DFT results

DFT (PBE) gives monoclinic VTa5N3 [Cm, monoclinic] a V/N of 13 Å3/atom.